Simulation summary

DFT-r2SCAN run on amorphous Hf0.5Ti0.5O1.71N0.19 on 4H-SiC (remark: a learned potential made the glass) finished: mass density of the insulator = 6.42 g/cm3, insulator ε∞ = 4.85
DFT-r2SCAN run on amorphous Al0.8B0.2O0.33N0.78 on GaN (remark: a learned potential made the glass) finished: mass density of the insulator = 2.72 g/cm3, insulator ε∞ = 3.56
DFT-r2SCAN run on amorphous Al0.5B0.5O0.91N0.39 on GaN (remark: a learned potential made the glass) finished: mass density of the insulator = 2.32 g/cm3, insulator ε∞ = 2.66
DFT-r2SCAN run on a-Zr0.9Be0.1O1.9–4H-SiC interface (remark: a learned potential made the glass) finished: mass density of the insulator = 5.16 g/cm3, insulator ε∞ = 4.41
DFT-r2SCAN run on a-Ti0.8La0.2O1.63N0.18–4H-SiC interface (remark: a learned potential made the glass) finished: mass density of the insulator = 4.19 g/cm3, insulator ε∞ = 5.11
DFT-r2SCAN run on amorphous Al0.5La0.5O0.91N0.39 on GaN (remark: a learned potential made the glass) finished: mass density of the insulator = 4.84 g/cm3, insulator ε∞ = 4.09
DFT-r2SCAN run on a-Pr0.5Zr0.5O1.07N0.46–4H-SiC interface (remark: a learned potential made the glass) finished: mass density of the insulator = 5.71 g/cm3, insulator ε∞ = 4.99
DFT-r2SCAN run on amorphous Be0.7Si0.3O1.3 on 4H-SiC (remark: a learned potential made the glass) finished: mass density of the insulator = 2.30 g/cm3, insulator ε∞ = 2.39